First-principles data

SiF3I adsorbed on Si-terminated tetragonal MoSi2(112)
functional: rev-vdW-DF2
remark: this method missed its lab check on binding energies
harmonic-oscillator adsorption free energy at 10 Pa, 200 °C: 0.85 eV
harmonic-oscillator adsorption free energy at 10 Pa, 300 °C: 1.09 eV
harmonic-oscillator adsorption free energy at 10 Pa, 400 °C: 1.33 eV

HCHO on Al-terminated γ-TiAl(110)
functional: optB88-vdW//rev-vdW-DF2
remark: the same calculation in rev-vdW-DF2 missed its lab check on binding energies
harmonic-oscillator adsorption free energy at 10 Pa, 200 °C: -0.92 eV
harmonic-oscillator adsorption free energy at 10 Pa, 300 °C: -0.65 eV
harmonic-oscillator adsorption free energy at 10 Pa, 400 °C: -0.39 eV

CO$_{2}$* on W(110)
functional: optB88-vdW//rev-vdW-DF2
remark: the same calculation in rev-vdW-DF2 missed its lab check on binding energies
harmonic-oscillator adsorption free energy at 10 Pa, 200 °C: -0.41 eV
harmonic-oscillator adsorption free energy at 10 Pa, 300 °C: -0.15 eV
harmonic-oscillator adsorption free energy at 10 Pa, 400 °C: 0.10 eV

HCHO* on Mo(321)
functional: optB88-vdW//rev-vdW-DF2
remark: the same calculation in rev-vdW-DF2 missed its lab check on binding energies
harmonic-oscillator adsorption free energy at 10 Pa, 200 °C: -1.19 eV
harmonic-oscillator adsorption free energy at 10 Pa, 300 °C: -0.93 eV
harmonic-oscillator adsorption free energy at 10 Pa, 400 °C: -0.67 eV

HN(CH$_{3}$)$_{2}$/CoSi$_{2}$(110) with mixed Co/Si termination
functional: optB88-vdW//rev-vdW-DF2
remark: the same calculation in rev-vdW-DF2 missed its lab check on binding energies
harmonic-oscillator adsorption free energy at 10 Pa, 200 °C: 0.04 eV
harmonic-oscillator adsorption free energy at 10 Pa, 300 °C: 0.30 eV
harmonic-oscillator adsorption free energy at 10 Pa, 400 °C: 0.55 eV

surface-bound Pt(CH$_{2}$CHCH$_{2}$)$_{2}$ on PtSi (011) in the b < a < c axis setting, Si-terminated
functional: r2SCAN+rVV10//rev-vdW-DF2
remark: the same calculation in rev-vdW-DF2 missed its lab check on binding energies
harmonic-oscillator adsorption free energy at 10 Pa, 200 °C: -3.05 eV
harmonic-oscillator adsorption free energy at 10 Pa, 300 °C: -2.77 eV
harmonic-oscillator adsorption free energy at 10 Pa, 400 °C: -2.49 eV

Hhfac adsorbed on Ru(0001), Hhfac: hexafluoroacetylacetone (enol)
functional: r2SCAN+rVV10//rev-vdW-DF2
remark: the same calculation in rev-vdW-DF2 missed its lab check on binding energies
harmonic-oscillator adsorption free energy at 10 Pa, 200 °C: -1.37 eV
harmonic-oscillator adsorption free energy at 10 Pa, 300 °C: -1.06 eV
harmonic-oscillator adsorption free energy at 10 Pa, 400 °C: -0.75 eV

RhF$_{3}$ adsorbed on Si-terminated MnP-type RhSi(011) (axes b < a < c)
functional: rev-vdW-DF2
remark: this method missed its lab check on binding energies
harmonic-oscillator adsorption free energy at 10 Pa, 200 °C: -3.78 eV
harmonic-oscillator adsorption free energy at 10 Pa, 300 °C: -3.50 eV
harmonic-oscillator adsorption free energy at 10 Pa, 400 °C: -3.22 eV

Rh(Me-amd)(CO)2 adsorbed on Rh(111), Me-amd: N,N'-dimethylacetamidinate
functional: r2SCAN+rVV10//rev-vdW-DF2
remark: the same calculation in rev-vdW-DF2 missed its lab check on binding energies; the slab's lower magnetic state isn't used
harmonic-oscillator adsorption free energy at 10 Pa, 200 °C: -2.63 eV
harmonic-oscillator adsorption free energy at 10 Pa, 300 °C: -2.30 eV
harmonic-oscillator adsorption free energy at 10 Pa, 400 °C: -1.97 eV

NH$_{3}$* on Pt(111)
functional: r2SCAN+rVV10//rev-vdW-DF2
remark: the same calculation in rev-vdW-DF2 missed its lab check on binding energies
harmonic-oscillator adsorption free energy at 10 Pa, 200 °C: -0.22 eV
harmonic-oscillator adsorption free energy at 10 Pa, 300 °C: 0.00 eV
harmonic-oscillator adsorption free energy at 10 Pa, 400 °C: 0.22 eV

RuCl2(CO)3 adsorbed on the Al-terminated RuAl(100) surface
functional: rev-vdW-DF2
remark: this method missed its lab check on binding energies; some starts fell apart, so it may be short-lived
harmonic-oscillator adsorption free energy at 10 Pa, 200 °C: -3.05 eV
harmonic-oscillator adsorption free energy at 10 Pa, 300 °C: -2.77 eV
harmonic-oscillator adsorption free energy at 10 Pa, 400 °C: -2.49 eV

TiCpCl3 adsorbed on Al-terminated Al3Ti(110)
functional: rev-vdW-DF2
remark: this method missed its lab check on binding energies
harmonic-oscillator adsorption free energy at 10 Pa, 200 °C: 0.36 eV
harmonic-oscillator adsorption free energy at 10 Pa, 300 °C: 0.62 eV
harmonic-oscillator adsorption free energy at 10 Pa, 400 °C: 0.87 eV

TaF$_{5}$/Al$_{3}$Ta(110) (Al-terminated)
functional: RPBE//rev-vdW-DF2
remark: the same calculation in rev-vdW-DF2 missed its lab check on binding energies
harmonic-oscillator adsorption free energy at 10 Pa, 200 °C: 0.55 eV
harmonic-oscillator adsorption free energy at 10 Pa, 300 °C: 0.83 eV
harmonic-oscillator adsorption free energy at 10 Pa, 400 °C: 1.12 eV

CuCl adsorbed on Al-terminated θ-CuAl2(001)
functional: RPBE//rev-vdW-DF2
remark: the same calculation in rev-vdW-DF2 missed its lab check on binding energies; some starts fell apart, so it may be short-lived
harmonic-oscillator adsorption free energy at 10 Pa, 200 °C: -1.53 eV
harmonic-oscillator adsorption free energy at 10 Pa, 300 °C: -1.29 eV
harmonic-oscillator adsorption free energy at 10 Pa, 400 °C: -1.05 eV

AlH$_{2}$(acac) adsorbed on Al/Rh-terminated RhAl(110), acac: acetylacetonate
functional: optB88-vdW//rev-vdW-DF2
remark: the same calculation in rev-vdW-DF2 missed its lab check on binding energies
harmonic-oscillator adsorption free energy at 10 Pa, 200 °C: -1.70 eV
harmonic-oscillator adsorption free energy at 10 Pa, 300 °C: -1.42 eV
harmonic-oscillator adsorption free energy at 10 Pa, 400 °C: -1.15 eV

CuF* on Cu(111)
functional: rev-vdW-DF2
remark: this method missed its lab check on binding energies
harmonic-oscillator adsorption free energy at 10 Pa, 200 °C: -1.24 eV
harmonic-oscillator adsorption free energy at 10 Pa, 300 °C: -1.01 eV
harmonic-oscillator adsorption free energy at 10 Pa, 400 °C: -0.78 eV

Ni(acac)2 adsorbed on Ni/Si-terminated NiSi(111), acac: acetylacetonate
functional: optB88-vdW//rev-vdW-DF2
remark: the same calculation in rev-vdW-DF2 missed its lab check on binding energies; an adsorbed state has a lower form, perhaps behind a barrier
harmonic-oscillator adsorption free energy at 10 Pa, 200 °C: -1.09 eV
harmonic-oscillator adsorption free energy at 10 Pa, 300 °C: -0.77 eV
harmonic-oscillator adsorption free energy at 10 Pa, 400 °C: -0.45 eV

adsorbed SiI$_{3}$OCH(CH$_{3}$)$_{2}$ on Si–Ti-terminated C54-TiSi$_{2}$(131) (lattice constants ordered a < b < c)
functional: RPBE//rev-vdW-DF2
remark: the same calculation in rev-vdW-DF2 missed its lab check on binding energies; an adsorbate has partly split; some starts fell apart, so it may be short-lived
harmonic-oscillator adsorption free energy at 10 Pa, 200 °C: 0.56 eV
harmonic-oscillator adsorption free energy at 10 Pa, 300 °C: 0.85 eV
harmonic-oscillator adsorption free energy at 10 Pa, 400 °C: 1.14 eV

Si3H8 adsorbed on Ni-terminated δ-Ni2Si(100) (axes b < a < c)
functional: RPBE//rev-vdW-DF2
remark: the same calculation in rev-vdW-DF2 missed its lab check on binding energies; an adsorbate has partly split
harmonic-oscillator adsorption free energy at 10 Pa, 200 °C: -0.80 eV
harmonic-oscillator adsorption free energy at 10 Pa, 300 °C: -0.50 eV
harmonic-oscillator adsorption free energy at 10 Pa, 400 °C: -0.20 eV

HCHO/Al$_{3}$Sc(111) with mixed Al/Sc termination
functional: RPBE//rev-vdW-DF2
remark: the same calculation in rev-vdW-DF2 missed its lab check on binding energies
harmonic-oscillator adsorption free energy at 10 Pa, 200 °C: -0.12 eV
harmonic-oscillator adsorption free energy at 10 Pa, 300 °C: 0.14 eV
harmonic-oscillator adsorption free energy at 10 Pa, 400 °C: 0.39 eV

C$_{2}$H$_{2}$/TaSi$_{2}$(10$\bar{1}$2) (Si-terminated)
functional: optB88-vdW//rev-vdW-DF2
remark: the same calculation in rev-vdW-DF2 missed its lab check on binding energies
harmonic-oscillator adsorption free energy at 10 Pa, 200 °C: -1.28 eV
harmonic-oscillator adsorption free energy at 10 Pa, 300 °C: -1.01 eV
harmonic-oscillator adsorption free energy at 10 Pa, 400 °C: -0.75 eV

CH3C(CH2)CCH adsorbed on Ru/Si-terminated CsCl-type RuSi(110)
functional: RPBE//rev-vdW-DF2
remark: the same calculation in rev-vdW-DF2 missed its lab check on binding energies
harmonic-oscillator adsorption free energy at 10 Pa, 200 °C: 0.58 eV
harmonic-oscillator adsorption free energy at 10 Pa, 300 °C: 0.90 eV
harmonic-oscillator adsorption free energy at 10 Pa, 400 °C: 1.22 eV

SiO/Mo$_{3}$Si(110) (Si-terminated)
functional: rev-vdW-DF2
remark: this method missed its lab check on binding energies
harmonic-oscillator adsorption free energy at 10 Pa, 200 °C: -1.48 eV
harmonic-oscillator adsorption free energy at 10 Pa, 300 °C: -1.24 eV
harmonic-oscillator adsorption free energy at 10 Pa, 400 °C: -1.00 eV

atomic Zn adsorbed on Co(0001)
functional: r2SCAN+rVV10//rev-vdW-DF2
remark: the same calculation in rev-vdW-DF2 missed its lab check on binding energies
harmonic-oscillator adsorption free energy at 10 Pa, 200 °C: -0.81 eV
harmonic-oscillator adsorption free energy at 10 Pa, 300 °C: -0.62 eV
harmonic-oscillator adsorption free energy at 10 Pa, 400 °C: -0.42 eV